Simulation summary

r2SCAN ΔSCF on r2SCAN+rVV10 geometries gives a C atom (in C9H24N3Zr; bonded to 3 H and N; C-N 1.44 Å; one of 2 alike) of reacted Zr(NEtMe)4 (split into C9H24N3Zr (on O and Si) and C3H8N (on Si)) on dehydrated a-SiO2 (strained, exposed Si sites, 1.4 free OH nm⁻²) (coverage 0.69 per nm²) (remark: not checked against measurements; one small patch, and a learned potential made the glass; the surface is metastable, as it has a lower form; other products may be lower) a ΔBE(C 1s) vs. C bonded to 3 H and N in Zr(NEtMe)4(g) of 0.16 eV, an initial-state part of the C 1s shift (relative to C bonded to 3 H and N in gaseous Zr(NEtMe)4) of 0.65 eV and a final-state (screening) part of the C 1s shift (relative to C bonded to 3 H and N in gaseous Zr(NEtMe)4) of -0.49 eV.

HISS predicts that an interstitial H2O (molecular or as 2 OH) in low-density amorphous InGaZnO4 (ρ = 5.53 g/cm³) (at a site beside a void where it rests at charge 0 as two hydroxyls, with O bonded to Ga at 1.94 Å, In at 2.27 Å, and O bonded to Zn at 1.94 Å, In at 2.09 Å) (remark: a learned potential made the glass; not checked against measurements, and a related check on crystals missed; one site in one model) has an E(2 OH) − E(intact molecule) of -0.70 eV.

r2SCAN predicts that Sb-doped In2O3 (Ia-3, 9.5×10²⁰ cm⁻³, 3.12% of In sites substituted) (periodic array of neutral dopants, site beside 6 O, at the undoped r2SCAN lattice, site symmetry -3, no spin-orbit coupling) (remark: not checked against measurements; another form is close in energy, and other methods may prefer it) has an energy shift of the top of the valence band on doping, with the cores of the host atoms lined up of -0.062 eV, a spectral weight retained by the valence band edge of 93 %, an antimony character of the valence band edge of 0.1 %, a conduction-band shift ΔE_c relative to the undoped crystal, aligned at the host cores of -0.221 eV, a spectral weight retained by the conduction band edge of 94 % and an atom-projected weight of Sb at the conduction band edge E_C of 4.5 %.

r2SCAN predicts that silicon (Fd-3m) (under a constant hydrostatic pressure of 8 GPa, in tension along [111], other stresses relaxed, stress and strain counted from the hydrostatic state) has a lowest phonon frequency at 17.5% tensile strain (small-supercell wavevectors, translational modes excluded, negative if imaginary) of 3.86 THz.

PBE0-D3(BJ)//ωB97X-D3(BJ) predicts that the gas-phase ion-pair formation e⁻ + SnCl3(NiPr2) → SnCl3⁻ + NiPr2⁺ (rearranged) + e⁻ (remark: not checked against measurements) has a thermodynamic threshold energy at 0 K of 3.55 eV.

PBE0-D3(BJ)//ωB97X-D3(BJ) gives gaseous SnF3(OH) (name: trifluoro(hydroxo)tin) (remark: not checked against measurements) a vertical ionisation energy (VIE) of 13.01 eV, an adiabatic ionization potential of 11.98 eV, an EA_v of 1.17 eV, an AEA of 2.11 eV and an anion VDE of 3.71 eV.

ωB97M-V/SMD//B3LYP-D4 predicts that HF attack on the germanium model cluster GeF3-GeH3 with Ge–Ge bond rupture in aqueous solution (3 further explicit waters, etchant at 1 mol/L, an alternative to the lowest path found, associative path) (remark: this method missed its lab check; ωB97M-V's barriers for Ge and SiGe are far above those from measured etch rates) has an effective activation Gibbs energy at 25 °C (maximum rise above the lowest preceding minimum, reactants included) of 190.2 kJ mol⁻¹.

LDA gives layered hexagonal (held flat) GaN with La on 8.33% of the cation sites (clamped to the wurtzite phase's (0001) plane at +1% biaxial strain, one quasi-random Ga44La4N48 cell) (remark: not checked against measurements) an a of 3.255 Å and a unit-cell edge c of 5.082 Å.

HSE06 gives a complex of a Ti atom occupying a Si lattice site and interstitial H in β-silicon nitride (charge -2, spin 1/2, about Cs symmetry, nucleus: Ti with 1 H at 1.78 Å and 4 N at 1.93 to 2.07 Å, part of the defect and with the most spin) (remark: transition-metal guests' couplings missed their lab check; much of the isotropic part may be the PAW potential's error; the orbital term is left out, and may be large) a ⁴⁷Ti principal hyperfine coupling constant (smallest in magnitude) of 23.3 MHz, a ⁴⁷Ti hyperfine matrix eigenvalue with the second-largest absolute value of 24.0 MHz, a principal titanium-47 hyperfine parameter of greatest magnitude of 70.3 MHz and a core spin-polarisation contribution to the ⁴⁷Ti Fermi contact term of 53.6 MHz.

PBE0-D3(BJ)//ωB97X-D3(BJ) predicts that AsF2Cl → AsF2 + Cl (gas phase) (remark: not checked against measurements) has a ΔE_diss(0 K) of 3.47 eV.

r2SCAN gives the Σ37 (610)[001] symmetric tilt grain boundary in fcc Rh a distance from the centre of the largest interstitial void to the nearest atomic nucleus of 2.33 Å.

r2SCAN molecular dynamics predicts that one impact of a neutral 14.3 eV Xe atom on bare Pt(111) (incident at 45° from the normal, on a line that passes 1.71 Å from Pt at the top and 0.47 Å from Pt at the top, slab at 0 K) (remark: not checked against measurements; one trajectory, not a mean) has a no. of slab bonds still broken at the end of 0.00.

HISS predicts that vacant O site near the junction of SiO2 with the (001) surface of Si (3.1 Å into the amorphous SiO2 from interface 2, at a site bonded to 2 Si, Fermi level at the VBM of Si, against O2 molecules) (remark: one site in one model; probably a metastable form; not checked against measurements) has a formation energy of the defect with charge q = +1 of 8.10 eV.

r2SCAN on r2SCAN+rVV10 geometries gives intact adsorbed AlMe2Cl on pristine (001) facet of C54-type TiSi2 (coverage 0.64 per nm²) (remark: the thin slab distorts; the surface is metastable, as it has a lower form; at best metastable, as a reacted form is lower) a WF after adsorption of 3.88 eV.

harmonic transition-state theory on rev-vdW-DF2 predicts that SiH3SiH2SiH2* → SiH2SiH2* + SiH3* on Ru/Si-terminated RuSi(110) with the CsCl structure (remark: this method missed its lab check on barriers; an adsorbate has partly split; the saddle has no imaginary mode on a rigid slab; an earlier saddle may be higher; further bonds break past the saddle) has a log10 of the forward rate constant in s⁻¹ at 200 °C of 0.9, a log10 of the forward rate constant in s⁻¹ at 300 °C of 2.9 and a log10 of the forward rate constant in s⁻¹ at 400 °C of 4.2.

ωB97X-D3(BJ) gives gaseous InMe3(NCMe)⁺ (doublet, cation of: (acetonitrile)trimethylindium) a zero-point energy of 4.136 eV.

ωB97M-V/C-PCM//B3LYP-D4 gives the aqueous cleavage of the Si-O bond of SiF3-OSO2OH (a cluster model of SiO2 in sulfuric acid) by HF2⁻ (3 further explicit waters, etchant at 1 mol/L, associative path) (remark: this method missed its lab check; the change with temperature is unreliable) a log10 of the Eyring rate constant per bond (s⁻¹) at 80 °C and 1 M etchant of 9.8.

rev-vdW-DF2//r2SCAN+rVV10 gives the reaction Cl* + H* → HCl(g) (recombinative desorption) at the two atoms of one dimer (Si-Cl and C-H) on otherwise clean Si(001)-2×1 (2.36 nm² cell) (remark: not checked against measurements) an E_rxn to fully separated products of 2.90 eV, a reaction energy, final state = products on the surface before desorption of 2.66 eV and an E_des (product) of 0.24 eV.

ωB97X-D3(BJ) gives the transition state of the gas-phase abstraction reaction between AlH(CH3)2 and OH to give Al(CH3)2 and H2O (doublet path) a magnitude of the imaginary vibrational frequency of 1134 1/cm, a r(Al–O) for the extra bond linking the two reactants of 1.90 Å, a bond order (Mayer) of the additional Al···O bonding interaction between the reactants of 0.56, a q_Hirshfeld (first reactant fragment) of 0.07 e and an α minus β electron population on the first reactant's atoms of 0.73.

r2SCAN+rVV10 gives an N atom (bonded to 2 Ni and 3 Al of the surface) of reacted NF3 (split into N (on Al and Ni) and 3 × F (on Al)) on pristine NiAl(110) (coverage 1.08 per nm²) (remark: other products may be lower) a d(N–Ni_surf) of 1.86 Å, a minimum N–Al bond distance to the substrate of 1.91 Å, a longest N–Al bond length to the surface of 2.05 Å and a vertical position with respect to the top non-H surface atom prior to adsorption of 0.1 Å.

PBE0-D3(BJ)//ωB97X-D3(BJ) gives the gas-phase dissociative electron attachment e⁻ + HfH2F → HfHF + H⁻ (remark: not checked against measurements; a structure keeps a stray imaginary mode) a thermodynamic threshold energy at 0 K of 2.58 eV.

PBE0-D3(BJ)//ωB97X-D3(BJ) predicts that the gas-phase ion-pair formation e⁻ + ScH(NHMe)2 → Sc(NHMe)2⁺ + H⁻ + e⁻ (remark: not checked against measurements) has a thermodynamic threshold energy at 0 K of 7.92 eV.

ωB97X-D3(BJ) gives gaseous TeCl(SH)⁺ (doublet, cation of: chloro(sulfanyl)tellurium) a zero-point energy of 0.295 eV.

DD-PBE0 gives interstitial oxygen in amorphous indium gallium zinc oxide (In:Ga:Zn = 2:1:1) (at a site where it rests at charge 0 as a peroxide ion, with O bonded to In at 2.25 Å, In at 2.34 Å, and O bonded to In at 2.23 Å, In at 2.29 Å, In at 2.30 Å) (remark: a learned potential made the glass; not checked against measurements, and a related check on crystals missed; one site in one model) a (0/2-) CTL below the CBM of 1.07 eV and a (0/2-) CTL above the VBM of 1.91 eV.

r2SCAN+rVV10//rev-vdW-DF2 predicts that the reaction Ti(NH3)Cl4* → Ti(NH3)Cl3* + Cl* on N/Ti-terminated TiN(100) (remark: this method puts whole depositions too far uphill) has a reaction energy for separately adsorbed reactants and products of 0.80 eV.

ωB97M-V//ωB97X-D3(BJ) gives the gas-phase reaction e + HfClBr2 → HfClBr + Br⁺ + 2e (remark: not checked against measurements; spin-contaminated) a thermodynamic threshold energy at 0 K of 15.98 eV.

r2SCAN+rVV10 predicts that atomic H on Cl/Ge(111) with a single Cl bonded to each top Ge atom (coverage 0.80 per nm²) (remark: not checked against measurements; distant slab atoms move, so it may depend on the cell's size; at best metastable, as a reacted form is lower in r2SCAN+rVV10) has a binding energy to the surface (negative if bound) of -0.60 eV and an adsorption energy E_ads, with ½ E(H2) as the adsorbate reference of 1.74 eV.

LAK + Boltzmann transport with a constant relaxation time gives Heusler LiPd2Ge (Fm-3m) (r2SCAN structure) (remark: the same calculation in r2SCAN missed its lab check on Hall coefficients for a constant mean free path; the lattice has imaginary phonons at 295 K in one or more functionals) an ordinary Hall coefficient R_0 in the weak-field limit at 295 K (negative for electron-like carriers) of 0.349 ×10⁻¹⁰ m³/C.

r2SCAN gives a complex of a F atom occupying an O lattice site and interstitial H in monoclinic hafnium oxide (on the O site with 3 Hf neighbours at a mean 2.08 Å, net spin 0 μB at charge +2 and 1 μB at charge +1) (remark: one charge is never the lowest (negative U); the pair isn't bound at some charges; from an extrapolated curve; such barriers missed their lab check, and real ones can be far lower) a classical barrier to electron trapping by the defect in charge state +2, from configuration-coordinate curves of 0.08 eV and a nonradiative electron capture barrier in the Marcus approximation, charge state +2 before capture of 0.10 eV.

r2SCAN predicts that diffusion of Ir-site In via Ir vacancies in iridium (path: the lowest for long-range travel) has a migration barrier of 2.84 eV.

CCSD(T)//ωB97X-D3(BJ) predicts that the gas-phase dissociation SiMe3(NH2) → SiMe2(NH2) + CH3 (remark: not checked against measurements) has a ΔE_diss(0 K) of 3.90 eV.

rev-vdW-DF2 predicts that CH3CHCHCH2* on Ru(0001) (remark: this method missed its lab check) has a ΔE_form (ref. CH4(g) and H2(g)) of 2.10 eV.